1. Sc3MnPd2 in Pmmm: r²SCAN shear elastic modulus 40.8 GPa, E 107 GPa, transverse contraction ratio 0.31, mass density 6.13 g/cm^3, bulk modulus B 94.3 GPa, universal anisotropy index A^U 0.13
2. Ba$_{2}$CaSnS$_{4}$ in P2/m: HSE calculated band-gap energy 2.13 eV
3. ScPd$_{4}$Al$_{3}$ in R-3m: r²SCAN principal EFG component V$_{zz}$ at the Sc site -0.26 ×10²¹ V/m², Sc-site field-gradient asymmetry parameter 0.00, magnitude of C$_{Q}$(Sc) 1.38 MHz, Sc NQR frequency ν$_{NQR}$ (highest line) 0.295 MHz
4. Ti3Rh12Sn in P4/mmm: r²SCAN calculated band-gap energy 0.00 eV
5. Li$_{2}$NiCl$_{5}$ in Cmcm: r²SCAN+U+rVV10 mean net atomic charge of Li from Bader analysis 0.91 e, mean net atomic charge of Ni from Bader analysis 1.16 e, mean net atomic charge of Cl from Bader analysis -0.60 e
6. Ti$_{2}$Si$_{2}$AsSe in P4mm: r²SCAN shortest Si–Si bond length 2.46 Å, closest Ti–As contact distance 2.61 Å, closest Ti–Se contact distance 2.65 Å
7. HfZr2Au in P4mm: r²SCAN bare conduction-electron plasma energy E$_{p}$ 2.99 eV, minimum principal-axis bare plasma energy ħω_p,min 2.40 eV, energy of the lowest-lying plasmon 15.35 eV, plasmonic figure of merit −ε′/ε″ at 633 nm 0.32, solar absorptance α$_{s}$ (opaque) 38 %, T$_{lum}$ (film thickness 10 nm) 20 %
8. Fe$_{3}$Co$_{3}$Si$_{2}$ in Pmmm: r²SCAN ε$_{2}$ at 3 eV excluding the intraband (Drude) term 16, ε$_{2}$ at 5 eV excluding the intraband (Drude) term 7.8
9. LaTiIr$_{2}$Zn in I-4m2: r²SCAN shear elastic modulus 27.1 GPa, E 76.4 GPa, transverse contraction ratio 0.41, mass density 11 g/cm^3, bulk modulus B 137 GPa, universal anisotropy index A^U 0.80
10. ilmenite-type NiMnO$_{3}$ in R-3: r²SCAN+U stiffness matrix element C$_{15}$ 0.8 GPa
11. Sc$_{3}$RhS$_{6}$ in R-3: r²SCAN principal EFG component V$_{zz}$ at the Rh site 0.51 ×10²¹ V/m², Rh-site field-gradient asymmetry parameter 0.00, principal EFG component V$_{zz}$ at the S site 9.84 ×10²¹ V/m², S-site field-gradient asymmetry parameter 0.23, magnitude of C$_{Q}$(S) 16.5 MHz, S NQR frequency ν$_{NQR}$ (highest line) 8.33 MHz
12. Lu2Te4O11 in C2/c: r²SCAN energy above the convex hull 0.0 meV atom⁻¹, cohesive energy 4.85 eV atom⁻¹, mass density 7.16 g/cm^3, formation energy with SOC -1.950 eV atom⁻¹